Within r²SCAN, Mo in an interstitial position in m-HfO₂ (net magnetization 1 μB (q = +1), 0 μB (q = 0)) (remark: the spin is unsure; the host also self-traps holes; such barriers missed their lab check, and real ones can be far lower) is found to have a classical thermal barrier for hole capture from the 1D configuration-coordinate model, starting charge state 0 of 2.26 eV. An O atom (neighbours Ga at 1.90 Å (which has 4 O), Ga at 1.90 Å (4 O), Zn at 2.09 Å (4 O), Zn at 2.20 Å (5 O); 2.72 Å from the defect) at an O vacancy (charge +2; the missing O was bonded to 1 Ga and 3 Zn; nearest metals Zn at 2.1 Å, Zn at 2.6 Å, Zn at 2.7 Å, Ga at 2.9 Å and In at 3.5 Å) in InGaZnO₄ in the amorphous state (1 eV smearing, energy calibration from the experimental ZnO peak position) was studied in LAK with a full core hole on r²SCAN geometries (remark: not checked against measurements; a learned potential made the glass), where its O K-edge absorption intensity at the top of peak 1 of 4 (as a cross section) equals 0.92 Mb, its cross section at the 2nd of 4 maxima in the O K-edge NEXAFS equals 0.86 Mb, its O K-edge XANES intensity at the top of peak 3 of 4 (as a cross section) equals 0.55 Mb and its O K-edge XAS intensity at the top of peak 4 of 4 (as a cross section) equals 0.56 Mb. Within transition-state theory on r²SCAN-D4//PBE0-D3(BJ), the gas-phase reaction Y(MeCp)3 + NH3 → Y(MeCp)2(NH2) + MeCpH (remark: not checked against measurements; the saddle lies below the separated products; the barrier from the reactants' complex may be much higher) is found to have a log10 of the pseudo-first-order rate coefficient (s⁻¹) at 200 °C under 100 Pa of the co-reactant of -1.5, a log10 of the pseudo-first-order rate coefficient (s⁻¹) at 300 °C under 100 Pa of the co-reactant of -0.8 and a log10 of the pseudo-first-order rate coefficient (s⁻¹) at 400 °C under 100 Pa of the co-reactant of -0.2. Within RPBE ΔSCF on r²SCAN+rVV10 geometries, a Cl atom (in Cl2Si; bonded to Si) of reacted SiHCl3 (split into Cl2Si (on Co), H (on Co) and Cl (on Co)) on clean Co(0001) (coverage = 1.19/nm2) (remark: not checked against measurements; other products may be lower) is found to have a Cl 2p3/2 CLS vs. Si-bonded Cl in gas-phase SiHCl₃ (WF of the adsorbate-free surface added) of -2.80 eV. Within GGA-PBEsol, wurtzite-structure AlN containing 16.7 at.% calcium and 16.7 at.% zirconium relative to total cations ((0001) film, equibiaxial strain -3%, one SQS realization, cell contents Al₃₂Ca₈Zr₈N₄₈) (remark: not checked against measurements) is found to have an ε_11^S (static, ⊥ c) of 10.91 and a static dielectric constant along c at fixed strain of 12.69. An Al atom (bonded to 6 O at 1.92 to 2.01 Å; 1.0 Å into the amorphous Al2O3 from the interface) in a stack of orthorhombic Hf₀.₅Zr₀.₅O₂(100)/amorphous Al₂O₃ stack was studied in r²SCAN ΔSCF on HSE06 geometries (remark: atoms' shifts narrowly missed their lab check; one small model of the interface; the alloy is an ordered stand-in; the frozen core made Al's shifts 12% off in test molecules), where its Al 2p CLS vs. mean BE inside a-Al₂O₃ equals 0.25 eV. the [111] asymmetric tilt GB, 49.1°, (0 1 1̄)/(4̄ 5 1̄), in fcc Ir was studied in r²SCAN + Landauer transport (remark: this method missed its lab check; a form of nearly equal energy has another resistance), where its resistance-area product equals 0.578 fΩ m², its electron reflection coefficient R (mean), (0 1 1̄) side incidence equals 53.2 %, its electron reflection coefficient R (mean), (4̄ 5 1̄) side incidence equals 54.4 % and its Landauer conductance divided by cross-sectional area equals 0.9308 ×10¹⁵ S/m². gaseous SbH2(NEtMe) (name: (ethylmethylamido)dihydridoantimony) was studied in binary-encounter-Bethe (BEB) theory on Hartree-Fock orbitals with an ωB97M-V threshold (remark: not checked against measurements), where its total ionization cross section at an incident electron energy of 70 eV equals 15.8 Å², its total ionization cross section at an incident electron energy of 100 eV equals 15.1 Å², its total ionization cross section at an incident electron energy of 200 eV equals 11.7 Å², its total ionization cross section at an incident electron energy of 500 eV equals 6.69 Å² and its total ionization cross section at an incident electron energy of 1000 eV equals 4.02 Å².